Simulation summary

α-cristobalite SiO2(101) with 4.9 single silanols per nm², etch step (*O)2Si(OH)2 + HF(g) → (*O)SiF(OH)2 + *OH (HF breaking the Si-O back bond; once the site has reacted with 1 H2O), 1.63 nm² cell
functional: HSE06-D3(BJ)//r²SCAN+rVV10 with a CCSD(T) cluster correction
remark: not checked against measurements
ΔE_ads prior to reaction (< 0 when bound): -0.58 eV
product energy relative to the separated reactants: -0.35 eV

Si(110) with H termination away from the reaction site, reaction AsH3(g) → AsH2* + H* (dissociative adsorption) at two bonded surface atoms (bare Si and bare Si), slab model with a 1.25 nm² lateral cell
functional: RPBE//r²SCAN+rVV10
remark: not checked against measurements
adsorption energy of the reactant before it reacts (negative values mean binding): -0.19 eV
reaction energy from separated reactants to product: -1.83 eV